{"formula": "ScMnCo", "sg": "P4122", "xc": "r²SCAN", "volume per atom [Å³/atom]": 15.1}
{"formula": "wurtzite-derived Zn₂PN₃", "xc": "r²SCAN", "volume per atom [Å³/atom]": 10.4}